{"formula": "YMg3As3 (yttrium magnesium arsenide)", "sg": "R-3, no. 148", "xc": "GLLB-SC", "calculated GLLB-SC band gap [eV]": 1.95}
{"formula": "rhombohedral perovskite cesium germanium trichloride", "xc": "GLLB-SC", "calculated GLLB-SC band gap [eV]": 2.82}